crystal & space group & system & method & unit cell dimension a [angstrom] & lattice parameter c [angstrom] & mean distance between the dopant and its 4 nearest neighbours [angstrom] & change in average atomic volume [%] \\
\hline
Mn2GeS4 & I41/amd & N substituting for S, 1 in 16 & PBEsol & 6.839 & 9.688 & 1.966 & -3.348 \\